## amorphous InGaZnO4, O atom (neighbours Ga at 1.83 Å (which has 4 O), Zn at 1.93 Å (4 O), Zn at 1.98 Å (5 O); 3.64 Å from the defect) at an O vacancy with one H 4.0 Å away (charge -1; as H on metal; the missing O was bonded to 1 In, 1 Ga and 1 Zn; the metals nearest to the vacant site are Ga at 1.4 Å, In at 1.7 Å, Zn at 2.2 Å, Zn at 3.3 Å and In at 3.5 Å)
r2SCAN ΔSCF results
remark: not checked against measurements; a learned potential made the glass; metals trap two of the electrons, and in HSE06 such forms are almost never as stable as charge +1; without the cell's charged background, about 0.2 eV higher per unit of positive charge
core-level O 1s binding-energy shift (relative to its element's mean in the defect-free film): -0.21 eV